C14 HfAl2 (P63/mmc), +3% biaxial strain in the (0001) plane, other dimensions held / SCAN (remark: doubtful: the average over energy may be far from the value at the Fermi level itself, and can even change the other way) / electronic density of states near the Fermi level (within about 0.4 eV) 0.372 states/eV per atom
AgCu$_2$Al (P-6m2) / PET-OMat-S (machine-learned potential) / Hill-averaged shear modulus G$_H$ 38.90 GPa / polycrystalline Young's modulus (Hill) 104.3 GPa / single-crystal elastic constant C11 154.3 GPa / single-crystal elastic constant C12 88.15 GPa / single-crystal elastic constant C13 73.61 GPa / single-crystal elastic constant C33 202.1 GPa
ordered ZrS$_{0.25}$SeTe$_{0.75}$ (Pm) / rVV10 / cell volume per atom 27.4 Å3/atom
MoRu$_2$Co (P-6m2) / LAK (remark: doubtful: it includes the strain energy of another functional's geometry) / E$_{form}$ 0.23 eV atom⁻¹
Zr$_3$InN$_4$ (Pm-3m) / PBE / Hill-averaged Poisson ratio 0.285 / polycrystalline longitudinal sound velocity 6.892 km/s / polycrystalline transverse sound velocity 3.777 km/s / Debye temperature from elastic constants 540.2 K
NbTi$_3$Ge$_4$ (Pmmm), +3% shear strain between [100] and [001] / PBEsol / electronic density of states near the Fermi level (within about 0.2 eV) 0.583 states/eV per atom / E$_{strained}$ − E$_{unstrained}$ 7.187 meV atom⁻¹ / shear stress τ 4.853 GPa
ZrTa$_3$N$_4$ (R-3m), at 2 GPa / PBE / cell volume per atom 11.0 Å3/atom
aluminium niobate (P-4m2) / PBEsol (remark: doubtful: it includes the strain energy of another functional's geometry) / E$_{form}$ -2.72 eV atom⁻¹
SnSSe, nanosheet / PBEsol (remark: doubtful) / VBM depth below vacuum 6.10 eV
GeCO$_4$ (P2$_1$) / PBE+D3 / harmonic average of the effective mass of holes over crystal directions 3.987 m0
lithium tellurite (Cmm2) / PBE+D4 (remark: doubtful: it includes the strain energy of another functional's geometry) / E$_{form}$ -1.49 eV atom⁻¹
aluminum arsenide, -1.6% biaxial strain in the (110) plane / GW (G0W0 from PBEsol) / theoretical band gap 1.77 eV; vs observed: unstrained AlAs (F-43m): band gap 2.16 eV (298 K)
Cd$_6$S$_5$Se (P-4m2) / PBE+D3(BJ) / cell volume per atom 25.9 Å3/atom
InScO$_3$ (P3m1) / LDA / frequency of the lowest Γ-point optical mode (negative values denote imaginary frequencies) 140.4 1/cm
RbLuSe$_2$ (R-3m) / PBE / theoretical band gap 2.04 eV
AgCuSnBi (P3m1) / r2SCAN / ρ 9.241 g cm⁻³ / mean nearest-neighbor separation 2.711 Å / lattice constant a 4.344 Å / c-axis length 5.487 Å / average nearest-neighbor distance at the 8-coordinate Ag site 2.909 Å